formula, space group, method, r2SCAN gap without the coupling [eV]
Cu7P12S9Br7, P63mc, r2SCAN meta-GGA, 1.61